Calculated properties

Crystal	Case	Method	Remark	Ga 2p chemical shift in binding energy, referenced to the average of all Ga sites in the defect-free film [eV]
am-InGaZnO4	Ga atom (neighbours O at 1.84, 1.85 and 1.87 Å; H at 1.69 Å; nearest metal Ga at 2.97 Å; 1.69 Å from the defect) at interstitial H (charge -1; as H on metal; nearest metals Ga at 1.7 Å, Zn at 1.7 Å, Ga at 3.0 Å, In at 3.3 Å and Ga at 3.4 Å)	r²SCAN ΔSCF	not checked against measurements; a learned potential made the glass; the structure isn't a minimum in HSE06; usually not the lowest form at this charge; without the cell's charged background, about 0.2 eV higher per unit of positive charge	-0.22